Simulation summary

In-Ga-O in the amorphous phase (In:Ga at. ratio 1:5), Ga atom (bonded to 4 O; to 5 O without the defect; 2.37 Å from the defect) at an O vacancy (charge 0; the missing O was bonded to 3 Ga; nearest metals Ga at 1.5 Å, Ga at 1.8 Å, Ga at 2.4 Å, Ga at 2.9 Å and In at 3.6 Å) by r²SCAN (remark: not checked against measurements; a learned potential made the glass; with the core hole its sign may differ) → initial-state ΔBE(Ga 1s) vs. the Ga mean in the defect-free film 0.28 eV, initial-state gallium 1s core-electron binding energy minus that of the same atom without the defect 0.31 eV